{"compound": "ABW-type CsFeSiO4", "system": "gap: HSE06, wavelength: 589, thickness: 500", "method": "r2SCAN with independent particles and HSE06's gap", "abs. coeff. (589 nm) [per μm]": 0.00, "maximum theoretical power conversion efficiency (PCE) of a solar absorber layer 500 nm thick [%]": 0.0, "ε∞ (IPA)": 2.81, "νd": 33.4}
{"compound": "K3V3O8", "space_group": "No. 164", "system": "gap: HSE06, wavelength: 589, thickness: 500", "method": "r2SCAN+U with independent particles and HSE06's gap", "abs. coeff. (589 nm) [per μm]": 0.00, "maximum theoretical power conversion efficiency (PCE) of a solar absorber layer 500 nm thick [%]": 3.4, "ε∞ (IPA)": 3.84, "νd": 15.9}
{"compound": "V3MoO6", "space_group": "No. 146", "system": "gap: own, wavelength: 589, thickness: 50", "method": "r2SCAN with independent particles and r2SCAN's gap", "abs. coeff. (589 nm) [per μm]": 31.67, "maximum theoretical power conversion efficiency (PCE) of a solar absorber layer 50 nm thick [%]": 0.1, "ε∞ (IPA)": 24.64}